Computed values

removal of one hydrogen atom from an isolated AsH(SiH3) molecule to leave As(SiH3) by ωB97M-V//ωB97X-D3(BJ) (remark: not checked against measurements) → bond dissociation energy at 0 K 2.92 eV
amorphous InGaZnO4 generated with a cooling rate of 270 K/ps, O atom (bonded to 2 Ga and 1 Zn; 3.98 Å from the defect) at an O vacancy holding two H (charge +2; as one H on metal and a hydroxyl; the missing O was bonded to 2 In, 1 Ga and 1 Zn; nearest metals Ga at 1.7 Å, Zn at 2.2 Å, In at 2.3 Å, In at 2.3 Å and In at 3.7 Å) by r2SCAN meta-GGA (remark: such values missed their lab check; a learned potential made the glass) → quadrupole coupling C_Q of ¹⁷O 5.82 MHz, field-gradient asymmetry η 0.36
amorphous In-Zn oxide (In:Zn = 1:5), In atom (neighbours O at 2.09, 2.10, 2.11, 2.17 and 2.21 Å; nearest metal Zn at 2.93 Å; 4.61 Å from the defect) at interstitial H (charge 0; as H on metal; nearest metals Zn at 1.7 Å, Zn at 1.8 Å, Zn at 2.9 Å, Zn at 3.2 Å and Zn at 3.2 Å) by HSE06 on r²SCAN geometries (remark: a learned potential made the glass; this method's Ga and In couplings were 30 to 70% too small in two measured radicals; the isotropic part lacks core polarization; this form is never the stable one in HSE06) → isotropic ¹¹⁵In hyperfine coupling -47.9 MHz, principal ¹¹⁵In hyperfine value (smallest in size) -43.7 MHz, principal ¹¹⁵In hyperfine value (middle in size) -49.7 MHz, principal ¹¹⁵In hyperfine value (largest in size) -50.5 MHz
gas-phase reaction In(nPr)Cl2 → InHCl2 + propene by ωB97M-V//PBE0-D3(BJ) (remark: not checked against measurements) → reaction enthalpy at 298 K 105.2 kJ/mol, Gibbs energy of reaction at 298 K and 1 bar 58 kJ/mol, Gibbs energy of reaction at 500 K and 1 bar 23 kJ/mol, Gibbs energy of reaction at 700 K and 1 bar -13 kJ/mol
gas-phase dissociative ionization e⁻ + TeEtCl → TeCl + C2H5⁺ + 2 e⁻ by B2GP-PLYP-D3(BJ)//ωB97X-D3(BJ) (remark: not checked against measurements) → thermochemical threshold energy at 0 K 10.24 eV
surface reaction SiBrI2_ads → SiI2_ads + Br_ads on C54-type TiSi2(131) terminated by both Si and Ti atoms (axis convention a < b < c) by rev-vdW-DF2 (remark: this method missed its lab check) → activation barrier from the adsorbed reactant 0.15 eV
amorphous mixed oxide of indium, gallium and zinc in the atomic proportions 5:1:6, O atom (bonded to 3 In and 1 Ga; to 2 In, 1 Ga and 1 Zn without the defect; 2.73 Å from the defect) at interstitial H (charge -1; as H on metal; nearest metals Zn at 1.7 Å, Zn at 1.8 Å, In at 2.6 Å, In at 2.9 Å and Ga at 3.0 Å) by HSE06 on r²SCAN geometries (remark: such values missed their lab check; a learned potential made the glass; usually not the lowest form at this charge; the sign means little, as η is near 1) → quadrupole coupling C_Q of ¹⁷O -1.77 MHz
α-cristobalite SiO2(101) at a hydroxyl coverage of 4.9 nm⁻² (one OH per silanol Si), reaction O-H* + SiMe3(NHSiMe3) → O-SiMe2(NHSiMe3)* + CH4 (first ligand exchange), 1.63 nm² cell by r²SCAN+rVV10 → highest occupied level of the slab (before the step, relative to vacuum) -8.31 eV, lowest unoccupied level of the slab (before the step, relative to vacuum) -1.60 eV, change in the cell's outward dipole (at the transition state, from the surface before the step) 0.60 e Å
Ta + W system (two neutral atoms in free space), lowest electronic state found, head-on collision, by centre-of-mass energy by scalar-relativistic Hartree-Fock (remark: not checked against measurements) → distance of closest approach (at 300 eV) 0.975 Å, distance of closest approach (at 1000 eV) 0.753 Å, distance of closest approach (at 3000 eV) 0.575 Å
gas-phase dissociative electron attachment e⁻ + MoCl3(NMe2) → MoCl2(NMe2)⁻ + Cl by ωB97M-V//ωB97X-D3(BJ) (remark: not checked against measurements) → thermochemical threshold energy at 0 K 1.98 eV
HCl adsorbed on Cl-precovered Rh(111) with 6.0 Cl atoms per nm², 1.01 nm² cell by r²SCAN+rVV10//rev-vdW-DF2 (remark: the same calculation in rev-vdW-DF2 missed its lab check on clean surfaces; the slab's lower magnetic state isn't used) → adsorption energy (negative if bound) -0.61 eV, change in adsorption energy from the clean surface (positive if weaker) -0.17 eV
gas-phase dissociative ionization e⁻ + GaMe2(NC4H8) → GaMe2⁺ + NC4H8 + 2 e⁻, ligand: pyrrolidino by B2GP-PLYP-D3(BJ)//ωB97X-D3(BJ) (remark: not checked against measurements) → thermochemical threshold energy at 0 K 9.32 eV
β-Ga2O3, Mg-vacancy pair (MgGa–VO), charge 0, spin 1/2, on the O site with 3 Ga at a mean 1.91 Å and the Ga site with 6 O at a mean 2.00 Å, about C1 symmetry, nucleus: Mg with 5 O at 1.96 to 2.11 Å, part of the defect, 3.45 Å from the atom with the most spin by r²SCAN on HSE06 geometries (remark: this charge is never the stable one; the isotropic part lacks core polarization) → isotropic ²⁵Mg hyperfine coupling a -2.40 MHz, axial ²⁵Mg hyperfine coupling b (A∥ = a + 2b) -0.46 MHz
amorphous In-Zn oxide (In:Zn = 1:2), O atom (bonded to 2 In and 2 Zn; 3.03 Å from the defect) at an O vacancy (charge 0; the missing O was bonded to 3 In and 1 Zn; nearest metals In at 1.2 Å, Zn at 2.1 Å, In at 2.3 Å, In at 3.1 Å and In at 3.2 Å) by HSE06 on r²SCAN geometries (remark: such values missed their lab check; a learned potential made the glass; the structure isn't a minimum in HSE06) → quadrupole coupling C_Q of ¹⁷O 3.15 MHz
MoF6 adsorbed on bare CoSi2(111), ending in a Si-Co-Si trilayer, coverage 0.91 per nm², intact by vdW-DF2 (remark: partly dissociated, with a bond stretched by over 18%; distant slab atoms move, so it may depend on the cell's size; at best metastable, as a reacted form is lower in r2SCAN+rVV10) → shortest bond from adsorbate F to surface Si 1.74 Å
Zn + Te system (two neutral atoms in free space), lowest electronic state found, relative to the separate atoms by scalar-relativistic r²SCAN (remark: not checked against measurements) → interaction energy (2.2 Å apart) -0.823 eV, interaction energy (2.4 Å apart) -0.927 eV
TS2 for H3PO4-assisted Si–N hydrolysis of Si(CH2SiH3)(OH)2-NHSiH3 (SiCN cluster model) in water, 3 further explicit waters, etchant at 1 mol/L, associative path; at this point: H transfer by B3LYP-D4/C-PCM → Si-N distance (bond to the leaving group) 2.066 Å, magnitude of the imaginary frequency 637 cm-1
F-terminated m-HfO2(-111) (18.3 F nm⁻²), N atom (bonded to 2 C and Hf, and to Hf of the surface; N-C 1.48 to 1.49 Å, N-Hf 2.35 Å, N-surface Hf 2.16 Å) of intact adsorbed Hf(NMe2)4, coverage 0.76 per nm² by HSE06 ΔSCF on r²SCAN+rVV10 geometries (remark: its lab check passed, but had no case like this; the surface is metastable, as it has a lower form; a bond of the surface opens) → core-level N 1s binding energy (from the vacuum level of the adsorbate-free surface, calibrated to one measured line) 405.61 eV
threefold-coordinated Si atom bonded to two N and one O, close to the Si2N2O/Si(001) interface, 3.4 Å into the amorphous Si2N2O from interface 2, total charge 0, reaction: Si• + H2O → Si-OH + H by LC-ωPBE (remark: one path at one site in one model; the bonds that change differ from those named; the released atom ends up bonded, not free; not checked against measurements) → energy of the transition state relative to the neutral dangling bond alone and H2O in the gas 1.75 eV
anatase TiO2 co-doped with 1 Ga on Ti and 1 Cl on O sites per 16 formula units, lowest arrangement found, stress-free, space group P1, the ideal anatase cell's axes a ≤ b, single domain at 0 K and fixed strain by r²SCAN+rVV10 with PBEsol's Born charges and ε∞ (remark: this method missed its lab check; the cell is polar, so this may be a frozen ferroelectric's response) → mean static permittivity 44.5, static permittivity along a 48.5, static permittivity along b 58.2, static permittivity along c 26.6
h-BN (P63/mmc), Ag on B's site by DD-RSH-CAM (remark: this charge state isn't settled) → distance from the Ag atom to its nearest neighbour, N (charge -2) 2.16 Å, displacement of the Ag atom from the lattice site (charge -2) 1.09 Å
bromellite (BeO), Mo interstitial (Mo_i), with the pure elements as reservoirs by HSE06 hybrid DFT (remark: a lower state may be missing; a hybrid suits this metal reservoir poorly; not checked against measurements) → formation energy with Fermi level in mid gap 12.39 eV, most stable charge with Fermi level in mid gap 1 e, formation energy with Fermi level at valence band top (charge +3) -0.69 eV, formation energy with Fermi level at valence band top (charge +2) 3.01 eV, formation energy with Fermi level at valence band top (charge +1) 7.61 eV, formation energy with Fermi level at valence band top (charge 0) 13.72 eV
La + Os system (two neutral atoms in free space), lowest electronic state found, relative to the separate atoms by scalar-relativistic r²SCAN (remark: not checked against measurements; r2SCAN's free La atom has a configuration that isn't the lowest in CCSD(T); lacks spin-orbit coupling, which matters here) → interaction energy (1.8 Å apart) -1.658 eV, interaction energy (2 Å apart) -4.937 eV
surface-fluorinated α-Al2O3(0001), 15.3 F nm⁻², reaction Al* + 3 F* + 2 CH3CN(g) → Al vacancy + AlF3(CH3CN)2(g) at a top Al atom (originally bonded to 3 O and 3 F), 1.37 nm² cell by HSE06-D3(BJ)//r²SCAN+rVV10 (remark: not checked against measurements) → overall reaction energy per atom removed 2.76 eV
aqueous cleavage of the Si-F bond of Si(OSiH3)(OH)2-F (a cluster model of fluorinated SiO2) by OH⁻, 3 further explicit waters, etchant at 1 mol/L, an alternative to the lowest path found, associative path by ωB97M-V/SMD//B3LYP-D4 (remark: this method missed its lab check) → Gibbs energy barrier at 25 °C (largest rise from the reactants or any minimum reached first) 59.4 kJ/mol
gaseous GaH2I, name: dihydridoiodogallium by binary-encounter-Bethe (BEB) theory on Hartree-Fock orbitals with an ωB97M-V threshold (remark: not checked against measurements) → total electron-impact ionization cross section at 10 eV 0.0983 Å², total electron-impact ionization cross section at 12 eV 0.937 Å², total electron-impact ionization cross section at 15 eV 2.64 Å², total electron-impact ionization cross section at 20 eV 4.98 Å², total electron-impact ionization cross section at 30 eV 7.57 Å², total electron-impact ionization cross section at 50 eV 9.09 Å²
adsorbed O2 on Ru(10-15) by rev-vdW-DF2 (remark: some starts fell apart, so it may be short-lived) → zero-point energy change on adsorption 0.03 eV, net Bader charge on the adsorbate -0.80 e, work function change on adsorption (one adsorbate per 1.35 nm²) 0.39 eV, highest harmonic wavenumber of the adsorbate 586 cm-1
SiBr3* → SiBr2* + Br* on the Si-terminated TaSi2(10-12) surface by optB88-vdW//rev-vdW-DF2 (remark: not checked against measurements) → reaction energy (each species adsorbed separately) -0.30 eV
AlN, N vacancy (VN), in its lowest form at each charge by HSE06 hybrid DFT (remark: not checked against measurements) → change in formation energy at a hydrostatic volume change of -1.5% (charge +1, Fermi level at the valence band top) -13 meV, change in formation energy at a hydrostatic volume change of +1.5% (charge +1, Fermi level at the valence band top) 3 meV, change in formation energy at -2% biaxial strain in the (001) plane (charge +1, Fermi level at the valence band top) -219 meV, change in formation energy at +2% biaxial strain in the (001) plane (charge +1, Fermi level at the valence band top) 150 meV, change in formation energy at -1% strain under uniaxial stress along [100] in the most favourable orientation (charge +1, Fermi level at the valence band top) -40 meV, change in formation energy at +1% strain under uniaxial stress along [100] in the most favourable orientation (charge +1, Fermi level at the valence band top) 32 meV
a-In-Zn-O (cation ratio In:Zn = 1:1), Zn atom (bonded to 4 O; 3.40 Å from the defect) at interstitial H (charge -1; as H on metal; nearest metals Zn at 1.7 Å, In at 1.8 Å, Zn at 2.7 Å, Zn at 2.8 Å and Zn at 2.8 Å) by r2SCAN meta-GGA (remark: not checked against measurements; a learned potential made the glass; usually not the lowest form at this charge; without the cell's charged background, about 0.2 eV higher per unit of positive charge; with the core hole its sign may differ) → initial-state Zn 1s binding-energy shift (relative to its element's mean in the defect-free film) -0.03 eV, initial-state Zn 1s binding-energy shift (relative to the same atom without the defect) -0.26 eV
T-phase (P42/nmc) Hf0.5Zr0.5O2 (110) film with 6 layers of metal ions and vacuum on both sides, indexed on a 3.6 × 3.6 × 5.2 Å cell, Hf and Zr in alternate planes, with 1 H2O taken up on each face per 26 Å² cell by one-shot HSE06 on r²SCAN+rVV10 orbitals and geometries (remark: not checked against measurements; it may have no barrier to the lower form; sensitive to the arrangement of H; only metastable) → change in ionisation energy from the bare film (from the bulk band edge, mean of both faces) -0.97 eV
a free-standing (100) film of 8 cation layers cut from tetragonal (P42/nmc) ZrO2, indexed on a 3.6 × 3.6 × 5.2 Å cell, with 1 × (3 O replaced by 2 N) on each face per 37 Å² cell by r²SCAN on r²SCAN+rVV10 geometries (remark: not checked against measurements) → energy of the crystal that it was cut from relative to the bulk monoclinic (P21/c) phase 79.8 meV per cation